formula; space group; case; theory; remark; result
monoclinic IGZO; P2/m; O(i)–Si(Ga) center, Ga and Zn ordered in rows, charge 0, spin 1/2, about C1 symmetry, nucleus: Zn with 5 O at 2.00 to 2.28 Å, 2.36 Å from the atom with the most spin; PBEsol on HSE06 geometries; "this charge is never the stable one; the isotropic part lacks core polarization"; "isotropic ⁶⁷Zn hyperfine coupling a -4.90 MHz; axial ⁶⁷Zn hyperfine coupling b (A∥ = a + 2b) 2.24 MHz"
elementary step BHOC(CH3)(CHC(CH3)(O))* → BOC(CH3)(CHC(CH3)(O))* + H* over the Rh(211) slab; -; -; harmonic transition-state theory on r²SCAN+rVV10//rev-vdW-DF2; "the same calculation in rev-vdW-DF2 missed its lab check on barriers; the slab's lower magnetic state isn't used"; log10 of the backward rate constant in s⁻¹ (300 °C, per site at unit coverages) 5.2
amorphous mixed oxide of indium, gallium and zinc in the atomic proportions 1:3:2; -; "In atom (neighbours O at 2.01, 2.12, 2.17 and 2.59 Å; H at 1.69 Å; nearest metal Ga at 3.07 Å; 1.7 Å from the defect) at an O vacancy holding two H (charge 0; as two H on metals; the missing O was bonded to 2 In and 1 Ga; nearest metals In at 1.8 Å, Ga at 1.8 Å, In at 2.3 Å, Ga at 3.1 Å and Ga at 3.2 Å)"; LAK ΔSCF on r²SCAN geometries; "not checked against measurements; a learned potential made the glass"; core-level In 3d binding-energy shift (relative to its element's mean in the defect-free film) 0.25 eV
polar Pca2₁ Hf0.5Zr0.5O2 containing Al on 6.25% of cation sites together with compensating O-site vacancies on 1.56% of O sites; -; (001) layer under equibiaxial strain of 0%, one Hf15Zr15Al2O63 special quasi-random cell, domain-wall-free switching with interchange of spacer and polar sublayers; r²SCAN+rVV10; not checked against measurements; "switching barrier 35.8 meV per formula unit; energy of the reversed state relative to the start, with the dopants left in place 22.2 meV per formula unit; spontaneous polarization (half the charge switched along c) 42.0 μC/cm²"
N DB with two Si back bonds and one Ga back bond near the Si3N4/GaN interfaces on the polar faces; -; 1.3 Å into the amorphous Si3N4 from interface 1, the Ga face, (0001), of GaN against Si3N4, total charge 0, reaction: N• + H2 → N-H + H; r2SCAN; "one path at one site in one model; the start was held apart, and is no minimum; the H2 is bound to the site; the released atom ends up bonded, not free; a doubtful saddle; no saddle lies above both ends; only H's modes are counted; not checked against measurements"; "zero-point correction to the forward barrier (with hydrogen) 0.000 eV; zero-point correction to the forward barrier (with deuterium) 0.000 eV; zero-point correction to the reverse barrier (with hydrogen) -0.114 eV; zero-point correction to the reverse barrier (with deuterium) -0.081 eV; zero-point correction to the reaction energy (with hydrogen) 0.114 eV; zero-point correction to the reaction energy (with deuterium) 0.081 eV"
the reaction CH2NH2* → CH2* + NH2* on Al-terminated γ-TiAl(110); -; -; harmonic transition-state theory on optB88-vdW//rev-vdW-DF2; the same calculation in rev-vdW-DF2 missed its lab check on barriers; "log10 of the forward rate constant in s⁻¹ (200 °C) 5.5; log10 of the forward rate constant in s⁻¹ (300 °C) 6.9; log10 of the forward rate constant in s⁻¹ (400 °C) 7.9; log10 of the backward rate constant in s⁻¹ (300 °C, per site at unit coverages) -3.9"
TMGa on the bare NiAl(110) surface; -; coverage 1.08 per nm², reacted: split into GaC2H6 (on Ni) and CH3 (on Al and Ni), 1 Ga-C bond opened; r²SCAN+rVV10; -; "shortest bond from adsorbate Ga to surface Ni 2.51 Å; shortest bond from adsorbate C to surface Ni 2.24 Å; shortest bond from adsorbate C to surface Al 2.16 Å"
one Mo atom on free-standing monolayer 1T-HfSe2 with two Se vacancies, one in each face and as close as they can be; -; where it lands, in a periodic sheet of 46 atoms; HSE06+rVV10 on r²SCAN+rVV10 geometries; -; "highest filled level relative to the vacuum (on the atom's side) -4.99 eV; lowest empty level relative to the vacuum (on the atom's side) -4.50 eV"
bare Mo(110) slab; -; "reaction C4H10N* → C4H9* + HN* at a full inhibitor layer of butylamine (bound by BuNH2 → C4H10N* + ½ H2; 5.9 per nm²), surface cell area 1.54 nm²"; transition-state theory on r²SCAN+rVV10; "this method missed its lab check on layers' densities and losses; the loss may only thin the layer; the product can fall back, so it assumes a further step that takes 1 s; the products may lie far above their lowest places; with estimated vibrations"; "log10 of the net rate per site in s⁻¹, ignoring competing reactions (150 °C) -1.7; log10 of the net rate per site in s⁻¹, ignoring competing reactions (250 °C) 1.2; log10 of the net rate per site in s⁻¹, ignoring competing reactions (350 °C) 3.0; log10 of the net rate per site in s⁻¹, ignoring competing reactions (450 °C) 2.9"
layered hexagonal (held flat) AlN with Dy on 16.7% of the cation sites; -; stress-free, one quasi-random Al40Dy8N48 cell; r²SCAN+rVV10; not checked against measurements; energy relative to the wurtzite phase 250.6 meV per formula unit
P21/c monoclinic phase of ZrO2 with Sc dopants at 6.25% of cation sites and charge-neutralizing O vacancies at 1.56% of sites; -; lattice-matched to the polar phase's (111) plane under 0% biaxial strain, own minimum-energy orientation, cation disorder from a single Zr30Sc2O63 SQS; HSE06 on r²SCAN+rVV10 geometries; "not checked against measurements; the monoclinic phase is strongly distorted"; "highest filled level relative to the polar Pca21 film's (aligned at the anions) -0.17 eV; lowest empty level relative to the polar Pca21 film's (aligned at the anions) 0.13 eV"
Σ31 (7-32)[11-2] symmetric tilt grain boundary in bcc Nb; -; -; RPBE; not checked against measurements; work of separation 3.41 J/m²
gas-phase ion-pair formation e⁻ + Fe(iPr-amd) → Fe⁻ + iPr-amd⁺ (rearranged) + e⁻; -; iPr-amd: N,N'-diisopropylacetamidinato; r²SCAN-D4//ωB97X-D3(BJ); "not checked against measurements; a ground state's spin is unsure"; thermochemical threshold energy at 0 K 8.32 eV
monoclinic HfO2; P21/c; Te on O's site, charge 0, on the O site with 3 Hf at 2.04 to 2.14 Å, atom: O with 3 Hf at 2.03 to 2.38 Å, 2.8 Å from the defect; r²SCAN ΔSCF; such values missed their lab check; "core-level O 1s binding-energy shift (relative to the same site in the perfect crystal) -0.57 eV; core-level O 1s binding-energy shift (relative to the mean over O's sites in the perfect crystal) -0.82 eV; initial-state part of the O 1s shift (relative to the same site in the perfect crystal) -0.31 eV; final-state (screening) part of the O 1s shift (relative to the same site in the perfect crystal) -0.26 eV"
an O vacancy near the interface of monoclinic HfO2(001) on amorphous SiO2; -; 3.4 Å into the amorphous SiO2 from interface 1, at a site bonded to 2 Si; HSE06; "one site in one model; a metastable level; this method missed its lab check"; "transition level above valence band of amorphous SiO2 (+1/0) 2.52 eV; transition level below conduction band of amorphous SiO2 (+1/0) 4.96 eV"
amorphous Ta2O5 with 4.7×10¹⁴ OH/cm²; -; reaction pyridine → C5H5N(H)* (in which the surface's O-H bond parts, with what it took from the surface in brackets), surface cell area 1.27 nm², p = 10 Pa; transition-state theory on optB88-vdW//r²SCAN+rVV10; "r2SCAN+rVV10 missed its lab check on sticking probabilities; from a constrained structure, not a true saddle; one patch of a glass that a learned potential made; the product can fall back, so it assumes a further step that takes 1 s; the product isn't quite the equation's; the slab has a lower form; with estimated vibrations"; "log10 of the net rate per site in s⁻¹, ignoring competing reactions (150 °C) -2.9; log10 of the net rate per site in s⁻¹, ignoring competing reactions (250 °C) -2.6; log10 of the net rate per site in s⁻¹, ignoring competing reactions (350 °C) -3.7; log10 of the net rate per site in s⁻¹, ignoring competing reactions (450 °C) -5.0"
exit-channel complex of the gas-phase SiH3N(CH3)2 + O → SiH2N(CH3)2 + OH abstraction; -; 2S+1 = 3; PW6B95-D3(BJ)//ωB97X-D3(BJ); not checked against measurements; enthalpy at 298 K relative to the separated reactants -75.0 kJ/mol
amorphous Si3N4 with 4.3 NH2 and 4.3 NH per nm²; -; bis(ethylcyclopentadienyl)ruthenium adsorbed, 1.16 nm² cell, gas at 10 Pa; transition-state theory on r²SCAN+rVV10; "not checked against measurements; crowded by its periodic images; one patch of a glass that a learned potential made; the slab has a lower form"; log10 of the equilibrium fractional coverage by the intact molecule, ignoring reactions (250 °C) -5.7
bare W(110) slab; -; aniline adsorbed, surface cell area 1.13 nm²; transition-state theory on optB88-vdW//r²SCAN+rVV10; not checked against measurements; "Arrhenius activation energy of molecular desorption (250 °C) 2.92 eV; log10 of the rate constant of molecular desorption in s⁻¹ (150 °C) -15.3; log10 of the rate constant of molecular desorption in s⁻¹ (250 °C) -8.7; log10 of the rate constant of molecular desorption in s⁻¹ (350 °C) -4.2; log10 of the rate constant of molecular desorption in s⁻¹ (450 °C) -0.9"
hexagonal aluminum nitride; P6_3mc; hexagonal wurtzite, stretched by the same strain along both axes in (0001), thickness unconstrained; r2SCAN; -; "strain normal to the plane (at 7.5% biaxial strain) -6.5 %; strain normal to the plane (at 7.8% biaxial strain) -7.5 %; strain normal to the plane (at 8% biaxial strain) -18.3 %"
tungstenite (tungsten disulfide); P6_3/mmc; Hf(W), Δμ_i = 0 for all elements, relative to the elemental phases; r²SCAN+rVV10 with HSE06 band edges; not checked against measurements; "formation energy with Fermi level in mid gap -1.43 eV; most stable charge with Fermi level in mid gap -1 e"
gas-phase reaction CH3CH(CH3)NCHCHO → CH3CHCH2 + NHCHCHO; -; -; r²SCAN-D4//PBE0-D3(BJ); not checked against measurements; reaction enthalpy at 298 K 102.8 kJ/mol
Si-doped polar orthorhombic (Pca2_1) ZrO2 with Si on 6.25% of the cation sites and uncompensated vacancies on 1.56% of the O sites; -; σ = 0, single SQS configuration, Zr30Si2O63; LDA; not checked against measurements; "Hill bulk modulus 204 GPa; Hill shear modulus 89 GPa"
reaction Ti(N(CH3)2)3(Cp)* + H* → Ti(N(CH3)2)2(Cp)* + HN(CH3)2* on Si-terminated C49-TiSi2(021) (axes a < c < b); -; -; harmonic transition-state theory on r²SCAN+rVV10//rev-vdW-DF2; "the same calculation in rev-vdW-DF2 missed its lab check on barriers; the saddle is only one stage's, and another may be higher; DFT didn't follow the whole path"; "log10 of the forward rate constant in s⁻¹ (200 °C, per site at unit coverages) -1.4; log10 of the forward rate constant in s⁻¹ (300 °C, per site at unit coverages) 1.0; log10 of the forward rate constant in s⁻¹ (400 °C, per site at unit coverages) 2.8; log10 of the backward rate constant in s⁻¹ (300 °C, per site at unit coverages) -6.9"
amorphous In-Ga-Zn oxide (In:Ga:Zn = 1:4:1); -; "O atom (bonded to 1 In, 1 Ga and 1 Zn; to 1 In, 2 Ga and 1 Zn without the defect; 2.93 Å from the defect) at interstitial H (charge -1; as H on metal; nearest metals Zn at 1.6 Å, Ga at 1.8 Å, Ga at 2.7 Å, Ga at 3.4 Å and Ga at 3.4 Å)"; r2SCAN; "not checked against measurements; a learned potential made the glass; usually not the lowest form at this charge; without the cell's charged background, about 0.2 eV higher per unit of positive charge; with the core hole its sign may differ"; "initial-state O 1s binding-energy shift (relative to its element's mean in the defect-free film) 0.14 eV; initial-state O 1s binding-energy shift (relative to the same atom without the defect) -0.20 eV"
alpha-cristobalite SiO2 (101) surface carrying 4.9 × 10¹⁴ single silanols/cm²; -; "band of the Si-O stretch of O bonded to Hf and Si (mixed with the Hf-O stretch of O bonded to Hf and Si; one mode per cell) at the reacting site before the step O-HfCl3* + H2S → O-HfCl2(SH)* + HCl (earlier: HfCl4 binds at O-H and loses Cl as HCl), 1.6 nm² surface cell"; PBEsol; -; mean length of the stretching bonds 1.629 Å
one Nb atom on free-standing pristine monolayer 1T-TiS2; -; at the transition state for passing through; r²SCAN+rVV10; -; deformation energy of the sheet 4.98 eV
hexagonal hafnium; P6_3/mmc; vacancy-trapped oxygen, O adjacent to 5 Hf, relative to the vacancy-free host and O2 gas; RPBE on rescaled r²SCAN geometries; "not checked against measurements; a site further from the vacancy may bind it more"; "solution energy (without zero-point energy) -2.87 eV; solution energy (with zero-point energy from r2SCAN) -2.84 eV"
perovskite SrTiO3 with 1 Ga for Ti and 1 F for O in 8 formula units; -; lowest arrangement found, stress-free, space group Pm, pseudocubic axes a ≤ b ≤ c; PBEsol on r²SCAN+rVV10 geometries; "this method missed its lab check; its symmetry isn't settled"; "optical permittivity along a 5.85; optical permittivity along b 5.87; optical permittivity along c 5.58"
orthorhombic Cu2GeSe3; Imm2; r2SCAN structure, axes a < c < b; PBEsol + Boltzmann transport with a constant relaxation time; "the same calculation in r2SCAN missed its lab check on Hall coefficients for a constant mean free path; it has a gap, or nearly one, in some functional, so may be no metal; a component's sign depends on the scattering that is assumed; so anisotropic that a polycrystal's value can lie far from the mean"; "ordinary weak-field Hall coefficient at 295 K (negative if electron-like) (field along a) -65.8 ×10⁻¹⁰ m³/C; ordinary weak-field Hall coefficient at 295 K (negative if electron-like) (field along b) -31.1 ×10⁻¹⁰ m³/C; ordinary weak-field Hall coefficient at 295 K (negative if electron-like) (field along c) -103 ×10⁻¹⁰ m³/C; ordinary weak-field Hall coefficient at 295 K (negative if electron-like) (averaged over directions) -66.7 ×10⁻¹⁰ m³/C"
gas-phase reaction Zn(acac)2 + HF → ZnF(acac) + Hacac; -; acac: acetylacetonato; ωB97M(2)//PBE0-D3(BJ); not checked against measurements; reaction enthalpy at 298 K 63.8 kJ/mol
gas-phase reaction [Y(NHMe)3]2 → 2 Y(NHMe)3; -; -; a collision-limit estimate on r²SCAN-D4//PBE0-D3(BJ); not checked against measurements; "log10 of an upper bound on the high-pressure rate constant in s⁻¹ (200 °C) -7.5; log10 of an upper bound on the high-pressure rate constant in s⁻¹ (300 °C) -2.8; log10 of an upper bound on the high-pressure rate constant in s⁻¹ (400 °C) 0.5"